We ran r²SCAN with spin–orbit coupling on CNb₂Sn MAX phase (remark: not checked against measurements) and found that its squared Drude plasma energy (along a) is 36.2 eV² and its squared Drude plasma energy (along c) is 16.7 eV².
We ran RPBE on gamma-CuTi [#129] (remark: not checked against measurements) and found that its squared Drude plasma energy (along a) is 18.9 eV² and its squared Drude plasma energy (along c) is 13.5 eV².
When PbPt [#194] is calculated with PBEsol (remark: not checked against measurements), the squared Drude plasma energy (along a) is 54.2 eV² and the squared Drude plasma energy (along c) is 28.1 eV².
We ran PBEsol on AlB2-type B₂Ta (remark: not checked against measurements) and found that its squared Drude plasma energy (along a) is 82.5 eV² and its squared Drude plasma energy (along c) is 88.9 eV².
We ran r²SCAN with spin–orbit coupling on Ag₂GeLi [#225] (remark: not checked against measurements) and found that its squared Drude plasma energy is 45.2 eV².
We ran PBEsol on Ca₂GePd₃ [#166] (remark: not checked against measurements) and found that its squared Drude plasma energy (along a) is 11.9 eV² and its squared Drude plasma energy (along c) is 30.1 eV².
When LuGa3 [Pm-3m] is calculated with r²SCAN with spin–orbit coupling (remark: not checked against measurements), the squared Drude plasma energy is 55.9 eV².
When B2 AlIr [#221] is calculated with PBEsol (remark: not checked against measurements), the squared Drude plasma energy is 19.4 eV².
When Ru2Al3 [I4/mmm] is calculated with RPBE (remark: not checked against measurements), the squared Drude plasma energy (along a) is 21.8 eV² and the squared Drude plasma energy (along c) is 8.22 eV².
When half-Heusler MgNiBi [F-43m] is calculated with r2SCAN (remark: not checked against measurements), the squared Drude plasma energy is 32.4 eV².
We ran PBEsol on CaCu2Ge2 [I4/mmm] (remark: not checked against measurements) and found that its squared Drude plasma energy (along a) is 29.6 eV² and its squared Drude plasma energy (along c) is 49.9 eV².
When SrCu2Si2 [I4/mmm] is calculated with r2SCAN (remark: not checked against measurements), the squared Drude plasma energy (along a) is 29.7 eV² and the squared Drude plasma energy (along c) is 42.3 eV².
We ran r2SCAN on ZrCo2Si2 [I4/mmm] (remark: not checked against measurements) and found that its squared Drude plasma energy (along a) is 14.0 eV² and its squared Drude plasma energy (along c) is 31.1 eV².
We ran r²SCAN with spin–orbit coupling on NiSbZn [#216] (remark: not checked against measurements) and found that its squared Drude plasma energy is 44.2 eV².
When Heusler InMgNi₂ is calculated with RPBE (remark: not checked against measurements), the squared Drude plasma energy is 39.3 eV².
We ran PBEsol on LuNi2Ge2 [I4/mmm] (remark: not checked against measurements) and found that its squared Drude plasma energy (along a) is 19.3 eV² and its squared Drude plasma energy (along c) is 34.8 eV².